Simulation summary

According to PET-OMat-S (machine-learned potential), Al₇P₂As₃Sb₂ (space group R3m, #160) has a ΔHf of -0.38 eV per atom. According to RPA@PBEsol, Nb₂CrMn (space group Fm3̄m, #225) (remark: doubtful: it includes the strain energy of another functional's geometry) has a ΔHf of -0.07 eV per atom.